formula; system; theory; remark; binding energy with an adjacent copper vacancy, positive when binding is favorable [eV]
La_Cu in a-Cu₅₀Ta₅₀; mean over sites; RPBE on r2SCAN geometries; "not checked against measurements; a learned potential made the glass; some hops differ from the host atom's; only 2 sites gave a value; sites were chosen for an easy hop of the host's atom"; 1.00